Computed values

formula & space group & system & theory & remark & ΔE$_{sub}$ [eV] \\
\hline
Zr$_4$ZnInC$_2$ & P$\bar{6}$m2 & Ga substituting for Zn (Ga$_\text{Zn}$), sublattice concentration 1/4 & PBEsol & - & -1.01 \\
CdSbP & C2 & Te substituting for Sb (Te$_\text{Sb}$), sublattice concentration 1/8 & SevenNet-0 (machine-learned potential) & - & -0.19 \\
Pt$_7$Cu & Fm$\bar{3}$m & Rh substituting for Pt (Rh$_\text{Pt}$) (next to 12 Pt), sublattice concentration 1/28 & HSE06 & - & -0.03 \\
MgZrRhIn & F$\bar{4}$3m & Ta substituting for Zr (Ta$_\text{Zr}$), sublattice concentration 1/16 & PET-MAD-S 1.6 (machine-learned potential) & - & 1.37 \\
zircon-type YVO$_4$ & - & Lu substituting for Y (Lu$_\text{Y}$), sublattice concentration 1/6 & HSE06 & - & 0.36 \\
NbRu$_2$Al & Fm$\bar{3}$m & Ag substituting for Al (Ag$_\text{Al}$), sublattice concentration 1/8 & PET-OMat-S (machine-learned potential) & - & 3.22 \\
MoCr$_4$Pt & F$\bar{4}$3m & Mn substituting for Cr (Mn$_\text{Cr}$), sublattice concentration 1/16 & HSE06 & doubtful: the cell isn't fully relaxed & 0.51 \\
CdZnO$_2$ & P$\bar{4}$m2 & Al substituting for Zn (Al$_\text{Zn}$), sublattice concentration 1/8 & PET-OMat-S (machine-learned potential) & - & -3.49 \\
B$_3$Si & Imma & Bi substituting for Si (Bi$_\text{Si}$) (site 1 of 2), sublattice concentration 1/16 & BLYP & doubtful: it includes the strain energy of another functional's geometry & 3.02 \\
chalcopyrite AgAlTe$_2$ & - & In substituting for Ag (In$_\text{Ag}$), sublattice concentration 1/8 & PBEsol & - & 1.29 \\
Ag3PS4 & Pmn21 & Cr substituting for Ag (site 1 of 2), 1 in 12 & HSE06 & - & -0.28 \\
stannite Cu$_2$ZnSnS$_4$ & - & Cd substituting for Zn (Cd$_\text{Zn}$), sublattice concentration 1/4 & PBEsol & - & 0.47 \\
Hf$_2$TiSe$_2$Te$_4$ & - & Br substituting for Te (Br$_\text{Te}$) (next to 3 Hf) in a sheet, sublattice concentration 1/12 & r²SCAN & - & -0.93 \\
ZrPS & C2/m & Te substituting for S (Te$_\text{S}$), sublattice concentration 1/10 & rMS-RPBEl & doubtful: it includes the strain energy of another functional's geometry & 1.65 \\
In$_4$N$_2$PAs & P3m1 & Ge substituting for P (Ge$_\text{P}$), sublattice concentration 1/4 & SOGGA11 & doubtful: it includes the strain energy of another functional's geometry & 1.16 \\
Y8GaTe4S3 & R-3m & Se substituting for Te (site 1 of 2), 1 in 8 & r²SCAN+SOC & doubtful: it includes the strain energy of another functional's geometry & -0.82 \\
MgAl$_2$Se$_4$ & I$\bar{4}$ & I substituting for Se (I$_\text{Se}$), sublattice concentration 1/20 & HSE06 & doubtful: it includes the strain energy of another functional's geometry & 2.83 \\
ZrTiSi & P31m & Ge substituting for Si (Ge$_\text{Si}$) (next to 6 Ti and 3 Zr), sublattice concentration 1/9 & LDA & doubtful: it includes the strain energy of another functional's geometry & 0.21 \\
ZnAl$_2$O$_4$ spinel & Fd$\bar{3}$m & Co substituting for Zn (Co$_\text{Zn}$), sublattice concentration 1/4 & r²SCAN+rVV10 & - & 1.26 \\
Y3CuAl3Si2 & P31m & Ga substituting for Al, 1 in 9 & HSE06 & doubtful: it includes the strain energy of another functional's geometry & 0.03 \\
MgPbSe$_2$ & C2/m & P substituting for Se (P$_\text{Se}$) (next to 3 Mg and 3 Pb), sublattice concentration 1/16 & vdW-DF3-opt1 & doubtful: it includes the strain energy of another functional's geometry & 1.82 \\
TiNb3C2N2 & R3m & O substituting for C (next to 3 Nb and 3 Ti), 1 in 8 & r²SCAN+D3(BJ) & - & -2.86 \\
RbNa$_2$Au$_3$Bi$_2$ & R$\bar{3}$m & Sr substituting for Rb (Sr$_\text{Rb}$), sublattice concentration 1/4 & N12 & - & -0.35 \\
Ag3PSe4 & P-43n & Mo substituting for P, 1 in 4 & PBEsol & - & 0.19 \\